Computed values

1. Sc₄SiGeS₂ (space group P2/m, No. 10): r²SCAN-L mean atomic volume 19.2 Å^3/atom